Computed values

Ga2Pd3PtSc2(021) surface [Pmc21, #26] was studied in r2SCAN, where its surface energy equals 1.50 J/m2. Within r2SCAN+U, AlNi2O4 [Fd-3m, #227] is found to have an energy of formation of -1.88 eV/atom. O6Sc2SiSr [P212121, #19] was studied in r2SCAN, where its volume equals 12.8 Å³/atom. Mo3Ni2Si3 [Cmcm] was studied in r2SCAN, where its net moment equals 0.00 μB/atom. Within r2SCAN+rVV10, CsPbVSe4 [P-1] is found to have an energy of formation of -0.94 eV/atom. Within r2SCAN, Fe6Zn [R-3m, #166] is found to have an energy of formation of 0.11 eV/atom. Cs4HgS2 [R-3m, #166] was studied in r2SCAN+rVV10, where its volume equals 39.4 Å³/atom. Within r2SCAN+rVV10, F7IrTe [C2, #5] is found to have a density of 6.26 g/cm³, an energy above competing phases of 68 meV/atom and a cohesive energy of 3.70 eV/atom. B9Bi2S9 [P2/m, #10] was studied in r2SCAN+rVV10, where its volume equals 16.3 Å³/atom. Within HSE06, As2Ca3 [R-3c, #167] is found to have a theoretical least direct gap of 1.85 eV. CaScTh2 [Pmmn, #59] was studied in r2SCAN, where its density equals 7.03 g/cm³, its energy above competing phases equals 56 meV/atom, its cohesive energy equals 4.44 eV/atom and its states at Fermi level equals 1.31 per eV per atom. Cs3Cu2Br9 [R-3c] was studied in r2SCAN, where its shear modulus equals 6 GPa and its Young's modulus equals 14 GPa. Within r2SCAN+DMFT at 600 K with a fixed double counting, TiNb3Se6 [P6322] (double counting: fixed, bands: r2scan, kelvin: 600) is found to have a magnetic ions' share of the states at the poorer edge of the gap by DMFT, taken as 0 if there is no gap or a wide band sets it of 0.00 %. Within r2SCAN+rVV10, TiRhAs [Pnma] is found to have a net moment of 0.00 μB/atom. Within HSE06, CoFe7KMg2O16Sr [P1, #1] is found to have a theoretical band gap of 2.62 eV. Within r2SCAN, FeO4Ta(100) surface [Pmc21, #26] is found to have a surface energy of 0.25 J/m2.